Computed values

Formula; Symmetry; Functional; Calculated E_g [eV]
Cu6CrO8; Fm-3m; HSE; 1.5
KLiBaZnF6; F-43m; HSE; 8.3